Within DFT (r2SCAN), ordered TaPtSi0.25Ge0.75 in #6 is found to have a mean interatomic distance between tantalum and its 15 nearest neighbouring atoms of 3.016 angstrom.